## TaS (Cm, #8)
PET-OMat-S (machine-learned potential) results
atomic volume: 16.5 A^3/atom

## NiPd2Sc3 (P4/mmm, #123), -2% strain applied along the [110] axis
MACE-MPA-0 (machine-learned potential) results
atomic volume: 17.3 A^3/atom

## Al2Ta (Pmmn, #59)
MACE-MPA-0 (machine-learned potential) results
atomic volume: 16.5 A^3/atom

## Ir2CuPtAl4 (C222)
DFT-r2SCAN results
atomic volume: 13.7 A^3/atom